Calculated properties

CuIn2AsTe2 (I-4m2, No. 119), (001)-oriented surface
functional: r2SCAN
surface energy γ: 0.3 J/m²

Hf6CN2 (C2/m)
functional: r2SCAN
density: 12.95 g cm⁻³
energy relative to competing phases: 67 meV atom⁻¹
cohesive energy: 7.26 eV/atom
electronic density of states at the Fermi level N(E_F): 0.46 per eV per atom

YAl7Si16O40(O2)4 (P1, No. 1)
functional: r2SCAN+rVV10
ΔH_f: -2.9 eV/atom

CaGaGe (P63/mmc, No. 194), (10-14)-oriented surface
functional: r2SCAN
surface energy γ: 0.7 J/m²

MgRh2Sb (Fm-3m, No. 225), (331)-oriented surface
functional: r2SCAN
workfunction: 4.0 eV

LiMn(CO3)2 (P-1, No. 2)
functional: r2SCAN+rVV10
largest atom-resolved magnetic moment: 3.34 μ_B
saturation magnetization: 0.00 T
energy gain of the FM state over the most stable alternative spin configuration: -10 meV per magnetic atom

Lu2O2(O2) (C2/m, No. 12)
functional: r2SCAN
ΔH_f: -3.2 eV/atom

MgCu2-type YNi2, (311)-oriented surface, slab: large
functional: r2SCAN
adsorption energy E_ads of N at the r2SCAN level: -2.24 eV

dehydroxylated pyrophyllite (Al2Si4O11), substitutional vanadium impurity at the silicon site
functional: r2SCAN+rVV10, against HSE06's band edges
donor ionization energy: 4.39 eV
acceptor CTL w.r.t. VBM: 3.59 eV
ionisation energy of the defect's deepest level with respect to the closer band edge: 2.53 eV

NiPdSi2 (P21/m, No. 11), chlorine in an interstitial position
functional: r2SCAN
remark: with one Si atom pushed out of its site, with the framework broken
single-atom chlorine binding energy in the host: -2.63 eV

RuIr8 (I4/mmm, No. 139)
functional: r2SCAN
ΔH_f: 0.0 eV/atom

Li2MgFeSi5O13 (P-1)
functional: r2SCAN
remark: the magnetic order is undecided
largest atom-resolved magnetic moment: 3.27 μ_B
saturation magnetization: 0.00 T
energy gain of the FM state over the most stable alternative spin configuration: 0.0 meV per magnetic atom

Ga3AlP4 (P-43m), (310) surface
functional: r2SCAN+rVV10
surface energy γ: 1.3 J/m²

Cu16CdFe7Sn8Se32 (I-42m, No. 121)
functional: r2SCAN
ΔH_f: -0.4 eV/atom

CaNiIn4 (Cmcm, No. 63)
functional: r2SCAN
B_0: 62 GPa

Ti5Si2C3 MAX phase
functional: PBEsol
shear modulus: 142 GPa
Young's modulus: 341 GPa